Computed values

r²SCAN run on KZn4Sb3O12 (space group R3, #146) finished: average Bader volume of K = 18.1 Å3, average Bader volume of Zn = 10.2 Å3, average Bader volume of Sb = 9.1 Å3, average Bader volume of O = 13.7 Å3
r²SCAN run on La2CoPd (space group Amm2, #38) finished: DOS at the Fermi level = 0.48 per eV per atom
r²SCAN run on Zr3IrAu2Zn3 (space group P-62m, #189) finished: avg. Bader charge (Zr) = 1.60 e, avg. Bader charge (Ir) = -1.43 e, avg. Bader charge (Au) = -1.66 e, avg. Bader charge (Zn) = -0.02 e
r2SCAN+U run on Cs2TlNpBr6 (space group Pmmn, #59) finished: magnetization = 0.10 T
r²SCAN run on Dy2Ni2Sn (space group P4/mbm, #127) finished: total DOS at the Fermi energy calculated with SOC = 0.55 per eV per atom
HSE06 run on Pd5Pt3 (space group R-3m, #166) finished: calculated band gap Eg = 0.00 eV
r2SCAN with spin–orbit coupling run on C12H11FeNO5S (space group P-1) finished: valence-band spin splitting = 0.00 meV, coefficient α of the SOC-induced valence-band spin splitting = 0.00 eV Å, energy separation of the spin-split conduction bands = 0.00 meV, spin-splitting strength α in the conduction band = 0.00 eV Å
r2SCAN+rVV10 run on Rb2PaSnTe4 (space group P2/m, #10) finished: Pa spin moment magnitude (with SOC) = 0.89 μ_B, net spin moment with SOC = 0.94 μB per formula unit